Simulation summary

crystal; symmetry; case; theory; remark; result
Zr; P63/mmc; Sc migration by the vacancy mechanism, on Zr's site, paired with a vacancy of Zr; PBEsol on r2SCAN geometries; not checked against measurements; "migration energy in the (001) plane 0.60 eV; Em (3D), upper bound 0.63 eV; E_saddle,max (solute hops) − E_min (solute–vacancy pair) 0.60 eV; binding energy of the solute–vacancy pair (positive values mean binding) -0.01 eV"
diffusion of the interstitial H along the coincidence interface of NiAl(110) with N-terminated wurtzite AlN(000-1); -; matched at 8:11 surface cells, rotated by 12.4°, AlN strained by 3.7% and -2.7%; RPBE; "the same calculation in r2SCAN missed its lab check; an idealized interface"; "barrier height for diffusive migration along [001] 0.85 eV; barrier height for diffusive migration along [1-10] 0.55 eV; excess migration barrier over bulk for the easiest direction 0.05 eV; migration barrier in the easiest direction minus the bulk's, plus the segregation energy -0.72 eV"
Ni2Si; Pnma; Zr migration by the vacancy mechanism, on Ni's site, paired with a vacancy of Ni, axes b < a < c; r2SCAN; "not checked against measurements; an upper bound; activation energies built on it missed their lab check"; "energy barrier for migration parallel to [100] 1.83 eV; upper limit of the migration energy within the (001) plane 2.01 eV; Em (3D), upper bound 2.08 eV; E_saddle,max (solute hops) − E_min (solute–vacancy pair) 1.72 eV"
zircon (O4SiZr); -; diffusion of interstitial In, path: the lowest for long-range travel along one line, charge +3; r2SCAN; not checked against measurements; migration energy ΔEm 0.21 eV
diffusion of the interstitial H along the coincidence interface of Si-terminated CoSi2(111) with Ta-terminated WC-type TaN(0001); -; matched at 7:12 surface cells, rotated by 10.9°, TaN strained by -2.2% and -2.2%; RPBE; "the same calculation in r2SCAN missed its lab check; an idealized interface"; "barrier height for diffusive migration along [-101] 1.08 eV; barrier height for diffusive migration along [1-21] 1.08 eV; excess migration barrier over bulk for the easiest direction 0.87 eV; migration barrier in the easiest direction minus the bulk's, plus the segregation energy -0.32 eV"
CuAu-type In0.5Ga0.5As; -; diffusion of interstitial He, an ordered alloy, path: the lowest for long-range travel within one plane, charge 0; HSE06; not checked against measurements; migration energy ΔEm 0.47 eV
Si3Ti5; P6_3/mcm, no. 193; vacancy-assisted Fe migration, substituting for Ti, as a complex with a vacant Ti site; optB86b-vdW on r2SCAN geometries; "not checked against measurements; a lower path may be missing; activation energies built on it missed their lab check"; "energy barrier for migration parallel to [001] 2.59 eV; Em (3D), upper bound 2.62 eV; E_saddle,max (solute hops) − E_min (solute–vacancy pair) 2.59 eV"
Si2Zr; Cmcm, no. 63; diffusion of interstitial Zn, with b the longest axis and c the shortest; optB86b-vdW on r2SCAN geometries; not checked against measurements; "migration energy in the (010) plane 1.53 eV; Em (3D), upper bound 4.01 eV; solution energy at the highest saddle point, relative to bulk Zn 3.69 eV"